First-principles data

DD-RSH-CAM run on ordered AlSb₀.₇₅As₀.₂₅ (space group P4̄3m, no. 215), substitutional Si impurity at the Sb site (Si(Sb)), alloy with ordered site occupancies finished: nearest-neighbour Si–Al distance, charge state 0 = 2.45 Å, Δr(Si) from the lattice site, q = 0 = 0.03 Å